First-principles data

## Ba3CuAu [C2/m]
r2SCAN+rVV10 results
plasma frequency: 1.93 eV
Fermi velocity vF (rms): 2.69 ×10⁵ m/s
ρ0λ product: 39.3 ×10⁻¹⁶ Ω m²
lowest Drude plasma frequency: 1.57 eV
maximum Drude plasma frequency: 2.17 eV
product of resistivity and electron mean free path along the most favourable axis: 32.8 ×10⁻¹⁶ Ω m²

## Y3Pd3InAl2 [Amm2]
r2SCAN results
4d orbital population per Y atom (occupied states): 2.0
centre of gravity of the occupied Y 4d states with respect to the Fermi energy: -2.30 eV
4d orbital population per Pd atom (occupied states): 9.3
centre of gravity of the occupied Pd 4d states with respect to the Fermi energy: -3.60 eV
5s orbital population per In atom (occupied states): 1.1
centre of gravity of the occupied In 5s states with respect to the Fermi energy: -5.88 eV

## V2CAs MAX phase
r2SCAN results
interband imaginary permittivity ε″ at 0.5 eV: 44
interband imaginary permittivity ε″ at 0.75 eV: 46
interband imaginary permittivity ε″ at 1 eV: 54
interband imaginary permittivity ε″ at 1.25 eV: 38
interband imaginary permittivity ε″ at 1.5 eV: 31
interband imaginary permittivity ε″ at 2 eV: 20

## Li4CoF6 [Cmcm]
r2SCAN+U results
m(Co): 2.64 Bohr magnetons

## SrGdCrO4 [I4mm]
r2SCAN+U shifted to the HSE06 gap results
real part of the refractive index at 589 nm with the electric field perpendicular to c: 2.09
RI at 589 nm (along c): 2.14

## MnNbO4 [P2/c]
r2SCAN+U results
energy above the convex hull: 17 meV per atom
theoretical density: 5.35 g/cm^3
experimental value: MnNbO4 (rutile, P42/mnm): density 5.02 g/cm³ (293 K, pycnometry)

## YRh2GaGe [I4mm]
r2SCAN results
ε′(633 nm): -3.5
absorptive part ε2 of the complex permittivity for 633 nm light: 18

## MnFe3 [Pm-3n]
r2SCAN results
3d orbital population per Mn atom (occupied states): 5.7
centre of gravity of the occupied Mn 3d states with respect to the Fermi energy: -3.37 eV
3d orbital population per Fe atom (occupied states): 6.7
centre of gravity of the occupied Fe 3d states with respect to the Fermi energy: -2.94 eV

## SrMnF6 [R-3m]
HSE06 results
calculated energy band gap: 5.18 eV

## SbN2F5 [Immm]
r2SCAN+rVV10 results
energy offset between the first and second valence bands: 0.00 eV

## Ti2V2Zn [I4/mmm]
r2SCAN results
electronic density of states at the Fermi level N(EF): 1.05 per eV per atom

## CaAlOsO6 [P-31c]
HSE06 results
calculated energy band gap: 1.16 eV